Calculated properties

rock-salt SrS (space group Fm-3m), (110) surface, 8.4 Å film / vdW-DF / ionization energy: 3.9 eV
SnZnSSe, 2D sheet / GGA-PBEsol (remark: doubtful) / ionization energy: 5.5 eV